Computed values

An O atom (neighbours Ga at 1.82 Å (which has 4 O), Zn at 1.89 Å (4 O), Zn at 1.90 Å (5 O)) in a-InGaZnO4 (low density, 5.53 g/cc) (melt-quench model no. 6, without defects, 1 eV smearing, energy calibration from the experimental ZnO peak position) was studied in r²SCAN with a full core hole (remark: such values missed their lab check; a learned potential made the glass), where its oxygen K-edge XAS onset (0.25 Mb cross-section threshold) equals 532.49 eV, its intensity-weighted mean energy of the O K-edge absorption (528–548 eV) equals 538.78 eV, its O K-edge NEXAFS peak position (1st of 3) equals 535.1 eV, its energy position of oxygen K-edge XANES peak 2 of 3 equals 537.4 eV and its energy of the 3rd of 3 peaks in the O K-edge XAS spectrum equals 543.5 eV.
Within r2SCAN, a Si vacancy with added H near the interface of SiO2 on Si0.75Ge0.25(001) strained to Si (0.9 Å into the Si0.75Ge0.25 from interface 1) (remark: one site in one model; the passivant doesn't stay bonded at the defect; the defect moves or rebonds away from this site; includes a wider rearrangement of the stack; the same calculation in HSE06 missed its lab check) is found to have a 0/-1 trap level above the Si0.75Ge0.25 valence band edge of 0.46 eV.
trivalent Si center back-bonded to two Si atoms and one O atom near the Si(001)/HfSiO4 interface (0.7 Å into the Si from interface 1, the upper (001) face of Si against HfSiO4, total charge 0, reaction: Si-H + HF → Si-F + H2) was studied in r²SCAN+rVV10 (remark: one path at one site in one model; not checked against measurements), where its forward reaction barrier equals 0.46 eV, its barrier height for the reverse reaction equals 1.44 eV and its energy of the final state relative to the initial state equals -0.98 eV.
The In-F pair (In_Ga–F_N) in wurtzite GaN (P63mc, #186) (charge +1, spin 1/2, about Cs symmetry, nucleus: Ga with 4 N at 1.93 to 1.99 Å, 5.23 Å from the atom with the most spin) was studied in r²SCAN on HSE06 geometries (remark: this charge is never the stable one), where its nuclear quadrupole coupling constant (NQCC) of gallium-69 equals 13.2 MHz and its Voronoi spin population of the atom equals 0.004 electrons.
Within LAK on r²SCAN geometries, a Zn atom (bonded to 4 O; 2.08 Å from the defect) at an O vacancy (charge 0; the missing O was bonded to 2 Ga and 1 Zn; nearest metals Ga at 1.5 Å, Ga at 1.7 Å, Zn at 2.1 Å, Ga at 3.2 Å and In at 3.5 Å) in amorphous InGaZnO_x (In/Ga/Zn molar ratio 10/1/1) (remark: such values missed their lab check; a learned potential made the glass; it may ionize in a larger cell) is found to have a zinc-67 quadrupolar coupling C_Q of 22.5 MHz.
The Sc-B pair (Sc_Mg–B_Mg) in rock-salt MgO (charge 0, atom: O with 1 B at 1.50 Å and 4 Mg at 2.08 to 2.33 Å, 1.5 Å from the defect) was studied in PBEsol ΔSCF on r²SCAN geometries (remark: such values missed their lab check), where its O 1s core-electron binding energy shift (ΔCEBE) relative to the pristine lattice equals 0.87 eV.
The vacancy-Hf pair (v_Ga–Hf_Ga) in monoclinic Ga2O3 (4-fold O-coordinated Ga site (mean distance 1.84 Å) and 4-fold O-coordinated Ga site (mean distance 1.84 Å), total magnetic moment 1 μB for q = -1 and 0 μB for q = -2, metastable configuration for q = -1) was studied in HISS (remark: it has rearranged away from the named sites; one charge is never the lowest (negative U); such barriers missed their lab check, and real ones can be far lower), where its classical activation energy for electron capture at charge -1, from the CC diagram equals 0.51 eV and its ΔEb for e⁻ capture (Marcus), initial charge state -1 equals 0.54 eV.
Within r2SCAN, the H-vacancy pair (H_i–v_O) in α-quartz GeO2 (charge +1, C1 symmetry, atom: the defect's H, with 1 O as neighbours) is found to have a H···O distance to the nearest acceptor that the O–H bond points toward of 1.88 Å, an O···O distance to the nearest acceptor that the O–H bond points toward of 2.87 Å and a ∠O–H···O (nearest acceptor faced by O–H) of 172 °.
An In atom (bonded to 6 O; 2.55 Å from the defect) at interstitial H (charge +1; as a hydroxyl; nearest metals In at 2.3 Å, In at 2.5 Å, In at 2.8 Å, In at 2.8 Å and In at 2.8 Å) in amorphous In-Ga oxide (In:Ga = 2:1) was studied in r2SCAN (remark: not checked against measurements; a learned potential made the glass; without the cell's charged background, about 0.2 eV higher per unit of positive charge; with the core hole its sign may differ), where its In 1s binding energy shift in the initial-state approximation, relative to the In mean in the pristine film equals -0.08 eV and its initial-state In 1s core-level shift (CLS) from the same atom's binding energy in the pristine structure equals -0.04 eV.
Si- and Ti-codoped o-HfO2 (Pca2₁), Si at 3.12% and Ti at 3.12% of the cation sublattice (zero stress, one Hf30SiTiO64 SQS supercell, coherent switching, oxygen moving across the cation planes, Pbcm pathway) was studied in PBEsol (remark: the same calculation in r2SCAN+rVV10 missed its lab check; real films switch at far lower fields), where its forward-switching intrinsic Ec, from the steepest gradient of the energy–polarization path equals 17.7 MV/cm and its intrinsic Ec from the steepest slope of the path (backward) equals 20.2 MV/cm.
Within ωB97M-V//ωB97X-D3(BJ), the gas-phase dissociation MoCl2(NCMe)2⁺ → MoCl(NCMe)2 + Cl⁺ (NCMe: acetonitrile) (remark: not checked against measurements; far from the other functionals) is found to have a ΔE_diss(0 K) of 10.03 eV.
Within ωB97X-D3(BJ), the gas-phase addition Mo((CH3)3CN)2Cl2 + H2 → MoH((CH3)3CNH)((CH3)3CN)Cl2 is found to have a q_Hirshfeld(Mo) in the product of 0.66 e.
The etch step CH3F(g) → CH3 (on 1 O) + F (on 2 Zr) (CH3F breaking its C-F bond) on clean m-ZrO2 (001) surface (1.07 nm² slab model) was studied in r²SCAN+rVV10 (remark: not checked against measurements; the surface is metastable, as it has a lower form), where its activation barrier relative to the adsorbed reactants equals 1.29 eV, its transition state energy ETS referenced to the free reactants equals 0.39 eV and its energy barrier for the reverse reaction equals 3.11 eV.
An ordered monolayer of the sulfonic acid C6H6O3S (R-SO3H → RSO3* + H*, R = phenyl, H* on a surface anion) on bare w-ZnO(10-10) was studied in rev-vdW-DF2 (remark: this kind of calculation missed its lab check), where its optimal packing density among 2.39, 2.98 and 3.98 (lowest energy per molecule) equals 2.39 molecules/nm².
Within binary-encounter-Bethe (BEB) theory on G0W0 levels//ωB97X-D3(BJ), gaseous NbBr (name: niobium monobromide) (remark: not checked against measurements) is found to have an electron-impact ionization rate constant (Maxwellian EEDF, Te = 2 eV) of 1.5e-15 m³/s, an electron-impact ionization rate constant (Maxwellian EEDF, Te = 3 eV) of 7.6e-15 m³/s, an electron-impact ionization rate constant (Maxwellian EEDF, Te = 5 eV) of 3.3e-14 m³/s and an electron-impact ionization rate constant (Maxwellian EEDF, Te = 10 eV) of 1.2e-13 m³/s.
The N-Mg pair (N_O–Mg_Al) in theta-Al2O3 (charge +1, spin 1/2, on the O site with 3 Al at a mean 1.83 Å and the Al site with 6 O at a mean 1.93 Å, about C1 symmetry, nucleus: O with 3 Al at 1.73 to 1.87 Å, 2.71 Å from the atom with the most spin) was studied in HSE06, where its oxygen-17 hyperfine interaction tensor eigenvalue closest to zero equals -2.76 MHz, its intermediate-magnitude principal value of the ¹⁷O hyperfine tensor equals -2.85 MHz, its ¹⁷O HFC principal value Aii (greatest in magnitude) equals -15.1 MHz and its core correction A1c to the ¹⁷O Fermi-contact hyperfine coupling equals 3.02 MHz.